Computed values

[ωB97M-V/SMD//B3LYP-D4 with no outer waters] aqueous conversion of [Ca(C10H12N2O8)(H2O)2]²⁻ (dodecahedral, singlet, ligand bound by 2 amine N and 4 carboxyl O) to [Ca(C10H12N2O8)(H2O)]²⁻ (pentagonal bipyramidal, singlet, ligand bound by 2 amine N and 4 carboxyl O), balanced by liquid water; ligand, in any protonation state: ethylenediaminetetraacetate (remark: not checked against measurements): standard Gibbs energy change at 25 °C = 0.7 kJ/mol
[LAK ΔSCF on r2SCAN geometries] amorphous gallium zinc oxide with an atomic Ga:Zn ratio of 1:1, hydroxyl's O at an O vacancy holding two H (charge +2) (remark: a learned potential made the glass; some sites include a lasting rearrangement of the glass): scatter (1σ) of the core-level O 1s binding-energy shift (over 8 sites) = 0.28 eV